DFT results

Q: What does optB88-vdW//rev-vdW-DF2 give for AlHF2(ads) on RuAl(100) with Al termination (remark: the same calculation in rev-vdW-DF2 missed its lab check)?
A: The adsorption energy (negative if bound) is -2.48 eV and the formation energy (against Al(s), HF(g) and H2(g)) is -4.97 eV.

Task: estimate the r²SCAN on r²SCAN+rVV10 geometries result for an S atom (bonded to 2 C) of gaseous diethyl sulfide (Et2S) (molecule in isolation).
Answer: Bader charge of S (ground state) -0.04 e and Bader charge of S (with the core hole, counting its charge) 0.03 e

Q: What does LAK on r²SCAN geometries give for an O atom (bonded to 3 In; to 4 In without the defect; 2.85 Å from the defect) at an O vacancy (charge +2; the missing O was bonded to 4 In; nearest metals In at 2.4 Å, In at 2.5 Å, In at 2.6 Å, In at 3.1 Å and In at 3.2 Å) in amorphous In-Ga oxide (In:Ga = 3:1) (remark: such values missed their lab check; a learned potential made the glass; includes a lasting rearrangement of the glass)?
A: The quadrupole coupling C_Q of ¹⁷O is 4.97 MHz.

Task: estimate the r²SCAN result for interstitial oxygen near the interface between amorphous HfO2 and the underlying amorphous InGaZnO4 (1.8 Å into the amorphous HfO2 from interface 1, bonded to 3 Hf at charge +2, bonded to 1 Ga + 2 Hf + 1 In at charge -2) (remark: one site in one model; a metastable level in HSE06; the defect moves or rebonds away from this site; its depth differs with its charge; the same calculation in HSE06 missed its lab check).
Answer: transition level above valence band of amorphous InGaZnO4 (-1/-2) 0.35 eV

Task: estimate the rev-vdW-DF2//r²SCAN+rVV10 result for the reaction SiH2Cl2(g) → SiH2Cl* + Cl* (dissociative adsorption; the two halves go to facing atoms of two dimer rows) at whichever two nearby dimer atoms give the lowest path (bare Ge and bare Ge) on clean Ge(001)-2×1, strained by −1.5% in its plane (2.48 nm² cell) (remark: not checked against measurements).
Answer: adsorption energy before reaction (negative if bound) -0.38 eV, reaction energy (from the separated reactants to the product) -0.93 eV and reaction energy (from the separated reactants to the product, at the best site found) -0.98 eV

Task: estimate the LAK on r²SCAN geometries result for an In atom (neighbours O at 2.10, 2.12, 2.13, 2.14 and 2.30 Å; H at 2.18 Å; nearest metal Zn at 2.85 Å; 2.18 Å from the defect) at an O vacancy holding two H (charge +1; as H2; the missing O was bonded to 2 In, 1 Ga and 1 Zn; nearest metals Zn at 2.2 Å, Ga at 2.3 Å, In at 2.6 Å, In at 2.6 Å and Ga at 3.2 Å) in InGaZnO4 in a low-density amorphous state at 4.75 g/cm³ (remark: a learned potential made the glass; this form is never the stable one in HSE06).
Answer: net s spin on the atom (in its PAW sphere) 0.013 electrons, net p spin on the atom (in its PAW sphere) 0.014 electrons and net d spin on the atom (in its PAW sphere) 0.009 electrons

Task: estimate the rev-vdW-DF2 result for scission of surface-bound Ir(CH2CHCH2)(CO)2 into surface-bound Ir(CO)2 and CH2CHCH2 on the Al/Ir termination of IrAl(110).
Answer: Ir-C distance in the transition state (breaking bond) 3.40 Å, magnitude of the transition state's imaginary frequency (rigid slab) 59 cm-1, net Bader charge on the adsorbate in the transition state -1.50 e and zero-point correction to the forward barrier -0.08 eV

Task: estimate the DD-r²SCAN result for Ti_i in 4H-SiC (lowest-energy structure taken separately for each charge) (remark: not checked against measurements).
Answer: lowest principal value of the elastic dipole (positive if it expands the crystal) (charge +1, Fermi level at the valence band top) 7.7 eV, middle principal value of the elastic dipole (positive if it expands the crystal) (charge +1, Fermi level at the valence band top) 23.6 eV and highest principal value of the elastic dipole (positive if it expands the crystal) (charge +1, Fermi level at the valence band top) 23.6 eV